DFT results

Calculations on the reaction N-H* + N-Ta(NH2)4* → (N)2Ta(NH2)3* + NH3 (condensation; following N-H* + TaCl5 → N-TaCl4* + HCl and then N-TaCl4* + NH3 → N-TaCl3(NH2)* + HCl and then N-TaCl3(NH2)* + NH3 → N-TaCl2(NH2)2* + HCl and then N-TaCl2(NH2)2* + NH3 → N-TaCl(NH2)3* + HCl and then N-TaCl(NH2)3* + NH3 → N-Ta(NH2)4* + HCl; the grafted Ta is bonded to one NH of the surface) on β-Si3N4(0001) surface with 6.0 NH2/nm² and 6.0 NH/nm² (1.50 nm² cell) with RPBE//r²SCAN+rVV10 (remark: not checked against measurements; may be largely strain) yield an energy barrier of 1.52 eV and an Ea,rev (from adsorbed products) of 0.59 eV.